DFT results

At the r2SCAN+rVV10 level, the (010) SrPd₂Bi₂ surface (space group P2₁/m) shows a WF of 3.98 eV.
According to r2SCAN, the (110) surface of Sc5Ge2 (space group C2/c) has a WF of 3.04 eV.
According to r2SCAN+rVV10, the (11-21) surface of LuPt2Cu3 (space group P6/mmm) has a WF of 4.48 eV.
At the r2SCAN level, the (110) Tb₂ZrAl₉ surface (space group P4/mmm) shows a WF of 3.80 eV.
According to r2SCAN, the (100) Ti₅N₂ surface (space group C2/c) has a WF of 3.89 eV.
At the r2SCAN level, the (10-10) surface of Ta2CuGa3 (space group P63/mmc) shows a WF of 4.53 eV.
According to r2SCAN+rVV10, the (112̄2) ZrTi₂ surface (space group P6/mmm) has a WF of 3.88 eV.
At the r2SCAN level, the (120) surface of La3AuN (space group Pnma) shows a WF of 2.48 eV.
According to r2SCAN, the (010) surface of Hf2AlSi2 (space group Immm) has a WF of 4.37 eV.
At the r2SCAN+rVV10 level, the (112) surface of Zr2Si (space group I4/mcm) shows a WF of 3.37 eV.
At the r2SCAN+rVV10 level, the (210) Ce₃TlO surface (space group Pm3̄m) shows a WF of 3.00 eV.
At the r2SCAN level, the (011̄5) La₄N₃S surface (space group R3̄m) shows a WF of 2.12 eV.
At the r2SCAN level, the (102) YCu₄Si₃ surface (space group P4/mmm) shows a WF of 4.29 eV.
According to r2SCAN, the (202̄1) Lu₃In surface (space group P6₃/mmc) has a WF of 3.48 eV.
According to r2SCAN, the (101̄2) YAl₂Si₂ surface (space group P3̄m1) has a WF of 4.27 eV.
According to r2SCAN, the (213̄1) BaPd₃Zn₂ surface (space group P6/mmm) has a WF of 3.30 eV.
At the r2SCAN level, the (100) surface of V5Ge (space group Cmmm) shows a WF of 4.88 eV.
According to r2SCAN, the (110) surface of Co3Pt (space group Pm-3m) has a WF of 4.63 eV.
At the r2SCAN+rVV10 level, the (101̄1) Ca₃Pd₂ surface (space group R3̄) shows a WF of 2.98 eV.
According to r2SCAN, the (100) face of coldwellite (Pd₃Ag₂S) has a WF of 4.83 eV.
According to r2SCAN+rVV10, the (102) Sc₂AgAl surface (space group P4/mmm) has a WF of 3.85 eV.
At the r2SCAN level, the (113) ThPdGa₅ surface (space group P4/mmm) shows a WF of 4.14 eV.
At the RPBE level, the (100) PtBiSb surface (space group P2₁3) shows a WF of 4.24 eV.
According to PBEsol, the (112̄0) Zr₂VAl₃ surface (space group R3̄m) has a WF of 4.22 eV.
According to r2SCAN, the (01-15) surface of Sc4GeS2 (space group R-3m) has a WF of 3.64 eV.
At the r2SCAN level, the (001) Nb₅S₂ surface (space group I4/mmm) shows a WF of 4.18 eV.
At the r2SCAN level, the (116) SmNi₂P₂ surface (space group I4/mmm) (treated as non-magnetic) shows a WF of 3.68 eV.
According to r2SCAN, the (51-1) surface of Fe8Co2Ga (space group C2/m) has a WF of 4.82 eV.
According to r2SCAN, the (010) ScNb₂O₆ surface (space group P2₁/c) has a WF of 4.41 eV.
According to r2SCAN, the (201) Zr₆Pb₂O surface (space group P4/mnc) has a WF of 3.60 eV.
At the r2SCAN+rVV10 level, the (100) La₃Pt₄Al₇ surface (space group C2/m) shows a WF of 3.18 eV.
According to r2SCAN, the (131) LaPdSn₂ surface (space group Cmcm) has a WF of 3.87 eV.